First-principles data

PbSi2C3 (P3m1), neutral V_Si (site 1 of 4), 36-atom supercell, elemental reference states / vdW-DF-C09 (remark: doubtful: it includes the strain energy of another functional's geometry) / formation energy E_f 1.92 eV
PdNi5 (P-62m) / HSE12s / N(E) within ~0.2 eV of E_F 0.238 states/eV per atom / spin polarization near the Fermi level -3.72 % / maximum site-projected spin moment 0.997 μ_B
Ti2Co3Al3 (P4mm) / r2SCAN meta-GGA / length of lattice vector a 3.767 Å / c-axis lattice parameter 7.402 Å
2H-niobium(IV) selenide, Mo_Nb, 1/8 substitution / vdW-DF-cx / N(E) within ~0.4 eV of E_F 0.683 states/eV per atom
Pd3Au4Cu(010) (C2/m), 4.0 Å thick film / r2SCAN+SOC / N(E) within ~0.2 eV of E_F 0.635 states/eV per atom
Cu9SbAs2S12 (I-42m), P_As, 1/4 substitution / PET-OMat-S (machine-learned potential) / substitution energy E_sub -0.41 eV
ordered HfS0.8Se1.2 (P-1), As_S (site 2 of 2), 1/8 substitution / HSE06+D3(BJ) (remark: doubtful: it includes the strain energy of another functional's geometry) / substitution energy E_sub 3.11 eV
CaLaSe2(001) (I41/amd), 14.8 Å thick film / HSE06 hybrid DFT (remark: doubtful: it includes the strain energy of another functional's geometry) / surface energy 0.45 J m⁻²
ordered GaP0.5As0.5 (P1), neutral As_i, 32-atom supercell, elemental reference states / DFT-LDA (remark: doubtful: it includes the strain energy of another functional's geometry) / formation energy E_f 3.33 eV
Ag4Hf2S4TeSe (Cm) / HSE06 hybrid DFT / calculated band gap 1.79 eV
Sb3Te2Se2 (C2/m) / mTASK / N(E) within ~0.4 eV of E_F 0.333 states/eV per atom
TaRu2Fe(110) (Fm-3m), 8.6 Å thick film / DFT (PBEsol) / net magnetization 0.94 μ_B/atom
Y4Pd3Cu (Pmm2), La_Y (next to 7 Pd), 1/16 substitution / r2SCAN+SOC (remark: doubtful: it includes the strain energy of another functional's geometry) / substitution energy E_sub 0.25 eV
CsCNSe(100) (Pnma), 4.0 Å thick film / HSE06 hybrid DFT / calculated direct gap E_g,dir 4.778 eV
Ga2Al2PAs3 (Fmm2), neutral As_i, 40 atoms per supercell / HSE06 hybrid DFT / calculated maximum bandgap in the neighbourhood of the Fermi energy 0.830 eV / calculated energy gap between occupied and unoccupied states 0.000 eV
Ti2AlC (R3m), (11-20) surface, 6.1 Å film / DFT-LDA / workfunction 3.28 eV
In3Ga3Se8 (R-3m), neutral Ga-on-Se antisite (next to 1 Ga and 3 In), 28-atom cell, from the pure elements / DFT (PBEsol) / formation energy E_f 1.53 eV
MgHfTi2C (P4/mmm), neutral V_Ti, 30 atoms per supercell / r2SCAN-L / N(E) within ~0.4 eV of E_F 0.673 states/eV per atom
ordered ZnSe0.75Te0.25 (Pmm2), S_Te, 1/4 substitution / r2SCANh / calculated maximum bandgap in the neighbourhood of the Fermi energy 2.469 eV / calculated energy gap between occupied and unoccupied states 2.469 eV
Zr2Mo2C3 (P-1), B_C (next to 3 Mo and 3 Zr), 1/15 substitution / HISS / N(E) within ~0.4 eV of E_F 0.347 states/eV per atom
CsUO3Br (P21/m) / DFT (PBEsol) / mean atomic volume 23.5 Å^3/atom
PbSnSSe(11-20) (R3m), 8.4 Å thick film / r2SCAN meta-GGA (remark: doubtful: the cells may differ in a second way, such as a distortion that only some of them made, so their differences needn't come from the stated change) / surface energy 0.18 J m⁻²
L12 Mn3Sb / r2SCAN meta-GGA / mean atomic volume 16.8 Å^3/atom
Cr3Si-type Nb3Pt, Mg_Pt, 1/8 substitution / DFT (PBEsol) / substitution energy E_sub 2.41 eV
2H-ScCuO2, Mn_Sc, 1/8 substitution / DFT (PBEsol) (remark: doubtful: two programs disagree under PBEsol) / substitution energy E_sub 5.24 eV
CuCd2GaTe3S (Cm) / HSE06 hybrid DFT / calculated band gap 1.36 eV
Ca2BiSb2 (C2/m) / HSE06 hybrid DFT / N(E) within ~0.4 eV of E_F 0.331 states/eV per atom
Ti4BiN2S (P-6m2) / DFT (PBEsol) / N(E) within ~0.2 eV of E_F 0.531 states/eV per atom / polycrystalline shear modulus in the Voigt-Reuss-Hill approximation 80.45 GPa / Young's modulus E in the Hill approximation 206.4 GPa / elastic stiffness coefficient c11 274.2 GPa / elastic stiffness coefficient c12 120.3 GPa / elastic stiffness coefficient c13 100.6 GPa
Co3B2O6 kotoite, Ga_Co (site 2 of 2), 1/12 substitution / r2SCAN meta-GGA (remark: not the ground state) / net spin magnetization integrated over the cell 32 μ_B / maximum site-projected spin moment 2.636 μ_B
CdZn4SSe4 (I-4m2), (100) surface, 6.0 Å film / r2SCAN+SOC (remark: doubtful: it includes the strain energy of another functional's geometry) / surface energy 0.45 J m⁻²
Cu4PdO8 (F-43m) / PBEsol+SOC (remark: doubtful) / net magnetization 0.00 μ_B/atom
In2AlGa3As4Sb2 (P1) / HSE06 hybrid DFT / calculated band gap 0.88 eV